Ca2CdBr6 (0001) surface (R-3), against: CdTe / HSE06, with the vacuum from r2SCAN+rVV10 / HSE06-calculated ionization energy (IE) 8.06 eV / E_vac − EC (HSE06) 3.45 eV
indium oxychloride (InOCl) (Pmmn), (001)-oriented surface, against: CdTe / HSE06, with the vacuum from r2SCAN+rVV10 / HSE06-calculated ionization energy (IE) 8.75 eV / E_vac − EC (HSE06) 4.80 eV